First-principles data

crystal  theory  remark  result
Hf0.76Ti0.19Al0.05O1.98 glass  r2SCAN meta-GGA  a learned potential made the glass  static dielectric constant 19.2
Al0.53Si0.35Ca0.12O1.615 glass  r²SCAN+rVV10  a learned potential made the glass  density 2.774 g/cm³; Young's modulus 105 GPa; mean coordination of the cations 4.56; mean bond length 1.855 Å; formation energy -3.14 eV/atom
silicon boron calcium magnesium oxynitride glass (B/(Si+B+Ca+Mg) = 0.3, Ca/(Si+B+Ca+Mg) = 0.1, Mg/(Si+B+Ca+Mg) = 0.1, N/(N+O) = 0.3)  r2SCAN meta-GGA  a learned potential made the glass  static dielectric constant 6.30
As0.09Sb0.49Se0.42 glass  r²SCAN with HSE06's shift  a learned potential made the glass; this method failed a lab check: Tauc gap, between like materials  calculated Tauc gap 0.893 eV
Ta0.72Hf0.18Al0.1O2.31 glass  r²SCAN+rVV10  a learned potential made the glass  density 7.480 g/cm³; Young's modulus 99.6 GPa; mean coordination of the cations 5.62; mean bond length 1.973 Å; formation energy -3.14 eV/atom
Bi0.52La0.48O1.5 glass  r²SCAN+rVV10  a learned potential made the glass  density 7.171 g/cm³; Young's modulus 53.9 GPa; mean coordination of the cations 5.47; mean bond length 2.365 Å; formation energy -2.44 eV/atom
Al0.64Si0.36O1.68 glass  r2SCAN meta-GGA  a learned potential made the glass  static dielectric constant 6.74
In0.5Ge0.3Si0.2O1.75 glass  r²SCAN+rVV10  a learned potential made the glass  density 5.226 g/cm³; Young's modulus 88.6 GPa; mean coordination of the cations 4.95; mean bond length 1.975 Å; formation energy -2.01 eV/atom